{"formula": "Mo1 S4 W1", "sg": "Cm", "case": "2D sheet, 1 ML", "xc": "HSE06@PBE", "theoretical smallest direct gap [eV]": 2.348, "experiment": "bulk Mo0.5W0.5S2 (alloy, P63/mmc): smallest direct gap 1.86 eV (300 K, A exciton transition energy, exciton binding not added)"}
{"formula": "caesium dichloroiodide (CsICl2)", "sg": "R-3m", "case": "(11-20) facet, t_film = 9.0 Å", "xc": "PBE+D3", "remark": "doubtful: it includes the strain energy of another functional's geometry", "surface energy [J/m²]": 0.16}